DFT results

amorphous mixed oxide of indium, gallium and zinc in the atomic proportions 2:1:1, O atom (bonded to 2 In and 1 Ga; 3.74 Å from the defect) at interstitial H (charge +1; as a hydroxyl; nearest metals Zn at 2.5 Å, In at 2.5 Å, In at 2.6 Å, Ga at 2.7 Å and In at 3.1 Å); r²SCAN (remark: not checked against measurements; a learned potential made the glass; without the cell's charged background, about 0.2 eV higher per unit of positive charge; with the core hole its sign may differ); initial-state O 1s binding-energy shift (relative to its element's mean in the defect-free film) 0.22 eV; initial-state O 1s binding-energy shift (relative to the same atom without the defect) 0.17 eV
B2 CdSc (Pm-3m), r2SCAN-optimized geometry; r²SCAN; ballistic conductance per area (across the (001) plane) 0.567 ×10¹⁵ S/m²; ballistic conductance per area (across the (110) plane) 0.653 ×10¹⁵ S/m²; ballistic conductance per area (across the (111) plane) 0.679 ×10¹⁵ S/m²
surface reaction CCHCHCC_ads → CHCHCC_ads + C_ads at the Al/Co-terminated (110) surface of CoAl; rev-vdW-DF2; C-C distance in the transition state (breaking bond) 1.96 Å; magnitude of the transition state's imaginary frequency (rigid slab) 353 cm-1; net Bader charge on the adsorbate in the transition state -2.50 e; zero-point correction to the forward barrier -0.05 eV
tetragonal-phase (P4mm) BaTiO3(001) with RuO2-terminated SrRuO3(001) top and bottom contacts shorted together, 17 cation planes thick, ending in BaO, cubic perovskite SrRuO3 strained to fit the film, abrupt single-domain model, with Sr in place of all the outermost cations at its top interface, polarized away from the top interface, at the interface that the polarization points away from; r²SCAN+rVV10 (remark: not checked against measurements); areal density of contacts from the film's Sr to the electrode's Ru 25.4 per nm²; shortest length of contacts from the film's Sr to the electrode's Ru 3.44 Å; mean length of contacts from the film's Sr to the electrode's Ru 3.44 Å; areal density of contacts from the film's Sr to the electrode's Sr 6.4 per nm²; shortest length of contacts from the film's Sr to the electrode's Sr 3.93 Å; mean length of contacts from the film's Sr to the electrode's Sr 3.93 Å